Simulation summary

DD-r2SCAN predicts that a missing oxygen atom (V_O) in quartz (silicon dioxide) (space group P3_221) (M_tot = 0 μ_B at q = +2, M_tot = 1 μ_B at q = +1) (remark: one charge is never the lowest (negative U); one vibration describes it poorly; such values missed their lab check) has a Huang–Rhys factor in charge state +2, starting from the geometry of charge state +1 of 71, a ħΩ (charge +2, +2/+1 configuration coordinate) of 31 meV, a Huang–Rhys factor in charge state +1, starting from the geometry of charge state +2 of 66, a ħΩ (charge +1, +2/+1 configuration coordinate) of 43 meV and a 0 K emission peak width (FWHM) for capture of a VBM hole by the +1 charge state of 0.74 eV.
HISS predicts that a gold interstitial (Au_i) in monoclinic hafnium dioxide (M_tot = 1 μ_B at q = +2, M_tot = 0 μ_B at q = +1) (remark: one charge is never the lowest (negative U); one vibration describes it poorly; such values missed their lab check) has a Huang–Rhys factor in charge state +2, starting from the geometry of charge state +1 of 140, a ħΩ (charge +2, +2/+1 configuration coordinate) of 13 meV, a Huang–Rhys factor in charge state +1, starting from the geometry of charge state +2 of 130, a ħΩ (charge +1, +2/+1 configuration coordinate) of 13 meV and a photoluminescence linewidth at 0 K for recombination of a conduction-band electron with the defect in charge state +2 of 0.39 eV.
HSE06 gives Se on N's site in beta-Si3N4 (space group P63/m) (on the N site with 3 Si neighbours at a mean 1.73 Å, net spin 0 μB at charge +1 and 1 μB at charge 0, in a metastable form at charge +1) (remark: one charge is never the lowest (negative U); one vibration describes it poorly; such values missed their lab check) a Huang–Rhys factor in charge state +1, starting from the geometry of charge state 0 of 60, a ħΩ (charge +1, +1/0 configuration coordinate) of 40 meV, a ħΩ (charge 0, +1/0 configuration coordinate) of 33 meV and a 0 K emission peak width (FWHM) for capture of a VBM hole by the 0 charge state of 0.58 eV.